Within PET-OMAD-S (machine-learned potential), GeC₇ [P4̄3m, #215] is found to have a formation energy of 0.67 eV per atom.

Within DFT-PBE, Hf₂CuAl [Fm3̄m, #225] (remark: doubtful: it includes the strain energy of another functional's geometry) is found to have a formation energy of -0.20 eV per atom.